Calculated properties

Calculations on the zinc gallium aluminum oxide ZnGaAlO4 [Imma, no. 74] with r²SCAN yield a wavenumber of the most intense Raman band of 632 cm-1, a percent of the area under the Raman spectrum due to the strongest band of 46, a scattering efficiency of the strongest Raman line of 16 ×10⁻⁹ per cm per sr, a combined scattering efficiency of all Raman-active modes of 35 ×10⁻⁹ per cm per sr and an average ion-clamped dielectric constant of 3.53.
Calculations on L21 SnPd2Y with r²SCAN yield a wavenumber of the most intense Raman band of 53 cm-1.
With r2SCAN+rVV10 and r2SCAN, we obtain for InSbSe [Cm] a wavenumber of the most intense Raman band of 129 cm-1, a percent of the area under the Raman spectrum due to the strongest band of 74, a scattering efficiency of the strongest Raman line of 15000 ×10⁻⁹ per cm per sr, a combined scattering efficiency of all Raman-active modes of 20000 ×10⁻⁹ per cm per sr and an average ion-clamped dielectric constant of 7.70.
With r2SCAN+rVV10 and r2SCAN, we obtain for the barium phosphide BaP3 [C2/m, no. 12] a wavenumber of the most intense Raman band of 422 cm-1, a percent of the area under the Raman spectrum due to the strongest band of 48, a scattering efficiency of the strongest Raman line of 7900 ×10⁻⁹ per cm per sr, a combined scattering efficiency of all Raman-active modes of 16000 ×10⁻⁹ per cm per sr and an average ion-clamped dielectric constant of 8.84.
Calculations on CuAlBr4 (cuprous aluminum tetrabromide) [P-42c, no. 112] with r2SCAN+rVV10 and r2SCAN yield a wavenumber of the most intense Raman band of 209 cm-1, a percent of the area under the Raman spectrum due to the strongest band of 36, a scattering efficiency of the strongest Raman line of 230 ×10⁻⁹ per cm per sr, a combined scattering efficiency of all Raman-active modes of 620 ×10⁻⁹ per cm per sr and an average ion-clamped dielectric constant of 3.51.
With r2SCAN+rVV10 and r2SCAN, we obtain for K4OBr2 [I4/mmm] a wavenumber of the most intense Raman band of 170 cm-1, a percent of the area under the Raman spectrum due to the strongest band of 92, a scattering efficiency of the strongest Raman line of 72 ×10⁻⁹ per cm per sr, a combined scattering efficiency of all Raman-active modes of 78 ×10⁻⁹ per cm per sr and an average ion-clamped dielectric constant of 2.56.
With r²SCAN, we obtain for the calcium zinc oxide CaZnO2 [P3121, no. 152] a wavenumber of the most intense Raman band of 139 cm-1, a percent of the area under the Raman spectrum due to the strongest band of 35, a scattering efficiency of the strongest Raman line of 39 ×10⁻⁹ per cm per sr, a combined scattering efficiency of all Raman-active modes of 110 ×10⁻⁹ per cm per sr and an average ion-clamped dielectric constant of 3.63.
Calculations on BaI2 [P-62m] with r2SCAN+rVV10 and r2SCAN yield a wavenumber of the most intense Raman band of 61 cm-1, a percent of the area under the Raman spectrum due to the strongest band of 24, a scattering efficiency of the strongest Raman line of 24 ×10⁻⁹ per cm per sr, a combined scattering efficiency of all Raman-active modes of 98 ×10⁻⁹ per cm per sr and an average ion-clamped dielectric constant of 4.14.
Calculations on the lithium tantalum oxide Li7TaO6 [R3, no. 146] with r²SCAN yield a wavenumber of the most intense Raman band of 757 cm-1, a percent of the area under the Raman spectrum due to the strongest band of 31, a scattering efficiency of the strongest Raman line of 45 ×10⁻⁹ per cm per sr, a combined scattering efficiency of all Raman-active modes of 150 ×10⁻⁹ per cm per sr and an average ion-clamped dielectric constant of 3.24.
Calculations on Cu2BaGeS4 [P3121, no. 152] with r²SCAN yield a wavenumber of the most intense Raman band of 349 cm-1, a percent of the area under the Raman spectrum due to the strongest band of 53, a scattering efficiency of the strongest Raman line of 9600 ×10⁻⁹ per cm per sr, a combined scattering efficiency of all Raman-active modes of 18000 ×10⁻⁹ per cm per sr and an average ion-clamped dielectric constant of 7.04.
Calculations on Te2SeO7 [Pmn21, no. 31] with r2SCAN+rVV10 and r2SCAN yield a wavenumber of the most intense Raman band of 83 cm-1, a percent of the area under the Raman spectrum due to the strongest band of 10, a scattering efficiency of the strongest Raman line of 250 ×10⁻⁹ per cm per sr, a combined scattering efficiency of all Raman-active modes of 2500 ×10⁻⁹ per cm per sr and an average ion-clamped dielectric constant of 4.01.
Calculations on the silver niobium sulfide Ag3NbS4 [P-43m, no. 215] with r2SCAN+rVV10 and r2SCAN yield a wavenumber of the most intense Raman band of 274 cm-1, a percent of the area under the Raman spectrum due to the strongest band of 44, a scattering efficiency of the strongest Raman line of 1200 ×10⁻⁹ per cm per sr, a combined scattering efficiency of all Raman-active modes of 2700 ×10⁻⁹ per cm per sr and an average ion-clamped dielectric constant of 4.83.
Calculations on ordered BeTe0.75Se0.25 [P-4m2, no. 115] with r²SCAN yield a wavenumber of the most intense Raman band of 470 cm-1, a percent of the area under the Raman spectrum due to the strongest band of 49, a scattering efficiency of the strongest Raman line of 360 ×10⁻⁹ per cm per sr, a combined scattering efficiency of all Raman-active modes of 730 ×10⁻⁹ per cm per sr and an average ion-clamped dielectric constant of 6.60.
Calculations on Ga2SO9TeH2 [P21/m, no. 11] with r2SCAN+rVV10 and r2SCAN yield a wavenumber of the most intense Raman band of 784 cm-1, a percent of the area under the Raman spectrum due to the strongest band of 16, a scattering efficiency of the strongest Raman line of 140 ×10⁻⁹ per cm per sr, a combined scattering efficiency of all Raman-active modes of 870 ×10⁻⁹ per cm per sr and an average ion-clamped dielectric constant of 3.22.
With r²SCAN, we obtain for ordered Sn0.25Ge0.25Si0.5 [I-42d, no. 122] a wavenumber of the most intense Raman band of 386 cm-1, a percent of the area under the Raman spectrum due to the strongest band of 45, a scattering efficiency of the strongest Raman line of 9900 ×10⁻⁹ per cm per sr, a combined scattering efficiency of all Raman-active modes of 22000 ×10⁻⁹ per cm per sr and an average ion-clamped dielectric constant of 14.19.
With r²SCAN, we obtain for AuSiAs [C2, no. 5] a wavenumber of the most intense Raman band of 193 cm-1, a percent of the area under the Raman spectrum due to the strongest band of 18, a scattering efficiency of the strongest Raman line of 8700 ×10⁻⁹ per cm per sr, a combined scattering efficiency of all Raman-active modes of 47000 ×10⁻⁹ per cm per sr and an average ion-clamped dielectric constant of 19.13.
Calculations on La2O4 [C2/m, no. 12] with r²SCAN yield a wavenumber of the most intense Raman band of 870 cm-1, a percent of the area under the Raman spectrum due to the strongest band of 33, a scattering efficiency of the strongest Raman line of 300 ×10⁻⁹ per cm per sr, a combined scattering efficiency of all Raman-active modes of 890 ×10⁻⁹ per cm per sr and an average ion-clamped dielectric constant of 4.09.
With r²SCAN, we obtain for SrSi7P10 [P1, no. 1] a wavenumber of the most intense Raman band of 291 cm-1, a percent of the area under the Raman spectrum due to the strongest band of 21, a scattering efficiency of the strongest Raman line of 4700 ×10⁻⁹ per cm per sr, a combined scattering efficiency of all Raman-active modes of 22000 ×10⁻⁹ per cm per sr and an average ion-clamped dielectric constant of 10.17.
Calculations on Rb2S2 (dirubidium disulfide) [P-62m, no. 189] with r2SCAN+rVV10 and r2SCAN yield a wavenumber of the most intense Raman band of 461 cm-1, a percent of the area under the Raman spectrum due to the strongest band of 24, a scattering efficiency of the strongest Raman line of 53 ×10⁻⁹ per cm per sr, a combined scattering efficiency of all Raman-active modes of 220 ×10⁻⁹ per cm per sr and an average ion-clamped dielectric constant of 2.98.
With r2SCAN+rVV10 and r2SCAN, we obtain for the aluminum bismuth antimonide Al2BiSb [I-42d, no. 122] a wavenumber of the most intense Raman band of 306 cm-1, a percent of the area under the Raman spectrum due to the strongest band of 38, a scattering efficiency of the strongest Raman line of 4000 ×10⁻⁹ per cm per sr, a combined scattering efficiency of all Raman-active modes of 10000 ×10⁻⁹ per cm per sr and an average ion-clamped dielectric constant of 12.01.